DFT results

## Co_3 on clean MgO(100), non-reacted adsorption configuration
r2SCAN+rVV10 results
remark: this method missed its lab check; the flat form isn't level
energy of the heaped or upright form less the flat-lying form: -0.22 eV

## Ti_4 cluster on an h-BN monolayer, non-reacted adsorption configuration
rev-vdW-DF2 results
remark: the same calculation in r2SCAN+rVV10 missed its lab check
energy of the heaped or upright form less the flat-lying form: 0.23 eV

## 1T-HfS2-monolayer-supported Ti2 cluster, non-reacted adsorption configuration
HSE06+D3(BJ)//r2SCAN+rVV10 results
remark: the same calculation in r2SCAN+rVV10 missed its lab check; the program warned about an electronic state; its magnetic state differs between methods
energy of the heaped or upright form less the flat-lying form: 2.86 eV

## cluster of 6 Pt atoms on Pt(111), non-reacted adsorption configuration
PBEsol results
remark: the same calculation in r2SCAN+rVV10 missed its lab check; a larger cell may hold a lower, longer shape
energy of the heaped or upright form less the flat-lying form: 0.69 eV

## Sb4 cluster adsorbed on clean alpha-Al2O3(0001), non-reacted adsorption configuration
r2SCAN+rVV10 results
remark: this method missed its lab check; the flat form isn't level
energy of the heaped or upright form less the flat-lying form: -0.41 eV

## m-HfO2(-111)-supported Rh_6 cluster (bare support), non-reacted adsorption configuration
r2SCAN+rVV10 results
remark: this method missed its lab check
energy of the heaped or upright form less the flat-lying form: -1.11 eV

## Ni_5 on clean TiN(100), non-reacted adsorption configuration
r2SCAN+rVV10 results
remark: this method missed its lab check
energy of the heaped or upright form less the flat-lying form: -0.58 eV

## a 2-atom Cu cluster on Si(100)-(2×1), with one OH and one H on each dimer, and every OH on the same side of the row, unreacted with the surface
PBEsol results
remark: the same calculation in r2SCAN+rVV10 missed its lab check; an atom lies within the surface
energy of the heaped or upright form less the flat-lying form: 0.14 eV

## Pt4 cluster on Cu(100), non-reacted adsorption configuration
r2SCAN+rVV10 results
remark: this method missed its lab check; a larger cell may hold a lower, longer shape
energy of the heaped or upright form less the flat-lying form: 1.61 eV

## a 4-atom Ru cluster on bare GaN(10-10), unreacted with the surface
rev-vdW-DF2 results
remark: the same calculation in r2SCAN+rVV10 missed its lab check; a larger cell may hold a lower, longer shape
energy of the heaped or upright form less the flat-lying form: 1.10 eV

## Ti_5 on clean tetragonal W2N(001) (β-Mo2N structure), non-reacted adsorption configuration
RPBE results
remark: the same calculation in r2SCAN+rVV10 missed its lab check; a larger cell may hold a lower, longer shape; rests on an intact structure that is metastable against reacting with the surface; the surface is metastable, as it has a lower form
energy of the heaped or upright form less the flat-lying form: 0.84 eV

## 2-atom Mo nanocluster on β-Si3N4(10-10) whose surface holds 4.5 NH2 and 4.5 NH per nm², non-reacted adsorption configuration
PBEsol results
remark: the same calculation in r2SCAN+rVV10 missed its lab check; may include a change of the surface itself; the flat form isn't level
energy of the heaped or upright form less the flat-lying form: -0.05 eV

## Ta_6 cluster on uncovered β-Mo2N(001), non-reacted adsorption configuration
PBEsol results
remark: the same calculation in r2SCAN+rVV10 missed its lab check; a larger cell may hold a lower, longer shape; rests on an intact structure that is metastable against reacting with the surface
energy of the heaped or upright form less the flat-lying form: 0.54 eV

## Al5 cluster on Ir(111), non-reacted adsorption configuration
PBEsol results
remark: the same calculation in r2SCAN+rVV10 missed its lab check; a larger cell may hold a lower, longer shape
energy of the heaped or upright form less the flat-lying form: 1.60 eV

## palladium cluster (n = 4) on a bare theta-phase TaN(0001) substrate with an tantalum-terminated surface, non-reacted adsorption configuration
r2SCAN+rVV10 results
remark: this method missed its lab check; a larger cell may hold a lower, longer shape; the slab's magnetism may be an artefact
energy of the heaped or upright form less the flat-lying form: 2.84 eV

## Zn_6/ML-WSe2 (ML = monolayer), non-reacted adsorption configuration
rev-vdW-DF2 results
remark: the same calculation in r2SCAN+rVV10 missed its lab check; a larger cell may hold a lower, longer shape
energy of the heaped or upright form less the flat-lying form: 0.17 eV